Calculated properties

We ran DFT-PBEsol on As1 Cl2 K4 Na4 P1 [Pm] and found that its mean nearest-neighbour (NN) distance of phosphorus for a coordination number of 9 is 3.107 Å and its mean nearest-neighbour (NN) distance of arsenic for a coordination number of 9 is 3.151 Å.